Simulation summary

rev-vdW-DF2 on r2SCAN+rVV10 geometries gives one H atom on free-standing monolayer h-BN with a four-atom hole (one N and its three neighbours) whose 6 rim atoms are replaced by O (at the landing position) a total spin moment Ms of 1 Bohr magnetons. HSE06+D3(BJ) gives a single nitrogen vacancy close to the hBN/1L MoS₂ heterointerface (1.8 Å into the h-BN from interface 1, at a site bonded to 3 B) (remark: one site in one model) a net spin moment of the cell at charge +1 of 0.00 Bohr magnetons and a shortest B–B internuclear distance across the vacancy with defect charge q = +1 of 2.46 Å. HSE06 predicts that interstitial H near the interface of Al2SiO5 on GaN(0001) (5.1 Å into the GaN from interface 2, the N face, (000-1), of GaN against Al2SiO5, bonded to 1 Ga + 1 N at charge +1, bonded to 3 Ga at charge -1) (remark: one site in one model) has a net spin moment of the cell at charge -1 of 0.00 Bohr magnetons, a shortest bond length of the H atom, to Ga, charge state -1 of 1.778 Å and a q_IAO(H), charge state -1 of -0.24 e. HSE06 predicts that oxygen vacancy with incorporated chlorine near the interface of amorphous SiO₂ on amorphous InGaZnO₄, model 2 (at a depth of 1.3 Å in amorphous InGaZnO₄ from interface 2) (remark: one site in one model) has a net spin moment of the cell at charge +1 of 0.00 Bohr magnetons, a shortest bond length of the Cl atom, to Zn, charge state +1 of 2.33 Å and a q_IAO(Cl), charge state +1 of -0.27 e. HSE06 predicts that interstitial C near the interface of SiO₂ with the polar 4H-SiC faces, (0001) and (000-1) (0.7 Å into the 4H-SiC from interface 2, the C face, (000-1), of 4H-SiC against SiO2, bonded to 1 C + 3 Si at charge +2, bonded to 1 C + 1 H + 2 Si at charge -2) (remark: one site in one model) has a net spin moment of the cell at charge 0 of 0.00 Bohr magnetons, a nearest-neighbor distance of the C atom, to C, charge state 0 of 1.525 Å and a q_IAO(C), charge state 0 of -0.78 e. HSE06 gives a near-interface As dangling bond back-bonded to one Al, one Ga and one In in Al₂O₃/As-terminated In₀.₅Ga₀.₅As(001) (in the In₀.₅Ga₀.₅As layer, 0.8 Å from its lower arsenic-terminated (001) boundary with Al₂O₃ (interface 2)) (remark: one site in one model; the defect moves or rebonds away from this site) a net spin moment of the cell at charge +1 of 0.00 Bohr magnetons, a nearest-neighbor distance of the As atom, to As, charge state +1 of 2.546 Å and a q_IAO(As), charge state +1 of -0.14 e. HSE06 predicts that an O vacancy near the interface of SiO2 on Si(001) (3.9 Å into the amorphous SiO2 from interface 2, at a site bonded to 2 Si) (remark: one site in one model) has a net spin moment of the cell at charge 0 of 0.00 Bohr magnetons and a shortest Si–Si internuclear distance across the vacancy with defect charge q = 0 of 2.48 Å. HSE06 predicts that Ge_ad on free-standing ML 2H-WSe₂ (remark: such sites, shapes and spins missed their lab check) has a net spin magnetic moment (q = +2) of 0.0 Bohr magnetons, a d(Ge–Se) to the nearest neighbour at q = +2 of 2.53 Å, a Ge atom height h relative to the outer atomic plane of the sheet at charge +2 of 1.51 Å, a Bader (QTAIM) charge of the Ge atom, q = +2 of 0.86 e, a net spin magnetic moment (q = +1) of 1 Bohr magnetons and a d(Ge–Se) to the nearest neighbour at q = +1 of 2.58 Å. HSE06 predicts that the in-layer B interstitial defect in free-standing ML 2H-MoS₂ (remark: the same atoms are lower as another defect; such sites, shapes and spins missed their lab check) has a net spin magnetic moment (q = +1) of 0.0 Bohr magnetons, a d(B–S) to the nearest neighbour at q = +1 of 1.72 Å, a Bader (QTAIM) charge of the B atom, q = +1 of 0.93 e, a net spin magnetic moment (q = 0) of 1 Bohr magnetons, a d(B–S) to the nearest neighbour at q = 0 of 1.73 Å and a Bader (QTAIM) charge of the B atom, q = 0 of 1.06 e. HSE06 predicts that an O vacancy with added Cl near the interface of amorphous HfO2 on amorphous In2O3 (0.6 Å into the amorphous In2O3 from interface 1) (remark: one site in one model) has a net spin moment of the cell at charge +1 of 0.00 Bohr magnetons, a shortest bond length of the Cl atom, to In, charge state +1 of 2.495 Å and a q_IAO(Cl), charge state +1 of -0.22 e. HSE06 predicts that N vacancy close to the Si(001)/Si₂N₂O interface (at a depth of 3.2 Å in amorphous Si₂N₂O from interface 2, 3-fold coordinated by Si) (remark: one site in one model) has a net spin moment of the cell at charge -1 of 0.00 Bohr magnetons and a shortest Si–Si internuclear distance across the vacancy with defect charge q = -1 of 2.29 Å. HSE06 gives interstitial hydrogen near the Si₃N₄/Si(001) heterointerface (bonded to 1 N (charge +1) or 1 Si (charge -1), 0.3 Å into Si from interface 2) (remark: one site in one model) a net spin moment of the cell at charge -1 of 0.00 Bohr magnetons, a shortest bond length of the H atom, to Si, charge state -1 of 1.483 Å and a q_IAO(H), charge state -1 of -0.14 e.